Simulation summary

At the DFT (LDA) level, a (110) film of AlCuCoIr (thickness ≈ 8 Å, Ru substituted for the outermost Al) shows a vacuum work function of 5.42 eV. At the DFT (r2SCAN) level, the (110) surface of TaFe4Al3 [P4/mmm] (6.2 Å film) shows a surface energy σ of 2.01 J m-2. At the hybrid DFT (HSE06) level, a neutral aluminum vacancy (site 3 of 4) in ordered In0.375Ga0.125Al0.5N [Cm] (pure-element reservoirs, 32-atom supercell) (remark: doubtful: it includes the strain energy of another functional's geometry) shows a formation enthalpy of 9.38 eV. According to PET-OMat-S (machine-learned potential), Ru2Co3Ni [P3m1] has a K0 of 215 GPa. According to rev-vdW-DF2, RhRb3Cl2F4 [C2/m] (remark: doubtful: it includes the strain energy of another functional's geometry) has an excess enthalpy over a mechanical mixture of P-3m1 Rb3RhCl6 and P-3m1 Rb3RhF6 of 0.214 meV atom⁻¹. At the DFT (r2SCAN) level, Pd4MnTiHf6 [I4mm] (remark: not the ground state; doubtful) shows an atomic volume of 18.4 A^3/atom. At the DFT (r2SCAN) level, a zirconium dopant on an yttrium site in NiIrY2 [Fm-3m] (1-in-16 replacement) shows a substitution energy of -0.06 eV. At the DFT (r2SCAN) level, a copper dopant on a nickel site in Au6NiMg [P4/mmm] (1-in-4 replacement) shows a substitution energy of -0.51 eV.